DFT results

compound; space group; case; method; remark; substitutional energy [eV]
BaWN₃; C2/m, no. 12; substitutional O impurity at the N site (next to 1 N), 1 of 18 replaced; HSE06; doubtful: it includes the strain energy of another functional's geometry; -0.61
Mg2YPd; Cmcm; Cu substituting for Pd, 1 in 6; r2SCAN; -; 1.45